Calculations on monoclinic Be$_{7}$HgPo$_{8}$ (C2, #5) with DFT-HSE06 yield a calculated band-gap energy of 1.74 eV.